Computed values

Task: estimate the PW6B95-D3(BJ)//ωB97X-D3(BJ) result for the pre-reactive complex for gas-phase ligand exchange between Al(CH₃)₂Cl and AlI₃ to form Al(CH₃)₂I and AlClI₂ (singlet) (remark: not checked against measurements).
Answer: enthalpy minus the summed enthalpies of the isolated reactants, all at 298 K -93.2 kJ mol⁻¹

Task: estimate the PBE0-D3(BJ)//ωB97X-D3(BJ) result for the product complex of the gas-phase protolysis IrCp(CO)2 + HCl → IrCl(CO)2 + CpH (singlet) (remark: not checked against measurements).
Answer: enthalpy minus the summed enthalpies of the isolated reactants, all at 298 K -24.9 kJ mol⁻¹

Q: What does ωB97M-V//ωB97X-D3(BJ) give for the reactant adduct of the vapor-phase abstraction step Al(CH₃)₂Cl + Cl → Al(CH₂)(CH₃)Cl + HCl (doublet) (remark: not checked against measurements)?
A: The enthalpy minus the summed enthalpies of the isolated reactants, all at 298 K is -182.2 kJ mol⁻¹.

Q: What does PW6B95-D3(BJ)//ωB97X-D3(BJ) give for an intermediate formed when SiH₄ oxidatively adds to Ni(CO)₃ in the gas phase to afford NiH(SiH₃)(CO)₃ (singlet, with both the old and the new bonds) (remark: not checked against measurements)?
A: The enthalpy minus the summed enthalpies of the isolated reactants, all at 298 K is -23.6 kJ mol⁻¹.

Q: What does r2SCAN-D4//ωB97X-D3(BJ) give for the product complex of the gas-phase ligand exchange SiHCl3 + Al(N(CH3)2)3 → SiCl3N(CH3)2 + AlH(N(CH3)2)2 (singlet) (remark: not checked against measurements)?
A: The enthalpy minus the summed enthalpies of the isolated reactants, all at 298 K is -50.5 kJ mol⁻¹.

Q: What does ωB97M-V//ωB97X-D3(BJ) give for the reactant complex of the gas-phase abstraction Ir(MeCp)(chd) + CH3 → Ir(cyclo[C(CH2)CHCHCHCH])(chd) + CH4 (doublet; chd: 1,3-cyclohexadiene) (remark: not checked against measurements)?
A: The enthalpy minus the summed enthalpies of the isolated reactants, all at 298 K is -2.5 kJ mol⁻¹.

Task: estimate the PW6B95-D3(BJ)//ωB97X-D3(BJ) result for the product complex of the gas-phase reaction Hf(CH3)2Cp2 + Si(OH)2(OSiH3)2 → Hf(OSi(OH)(OSiH3)2)(CH3)2Cp + CpH (singlet; second reactant: a molecular model of a geminal silanol; surface modeled: silica) (remark: not checked against measurements).
Answer: enthalpy minus the summed enthalpies of the isolated reactants, all at 298 K -39.4 kJ mol⁻¹

Task: estimate the PW6B95-D3(BJ)//ωB97X-D3(BJ) result for the reactant complex of the gas-phase ligand exchange Ir(acac)(CO)2 + Al(C2H5)3 → Ir(C2H5)(CO)2 + Al(C2H5)2(acac) (singlet; acac: acetylacetonate) (remark: not checked against measurements).
Answer: enthalpy minus the summed enthalpies of the isolated reactants, all at 298 K -57.6 kJ mol⁻¹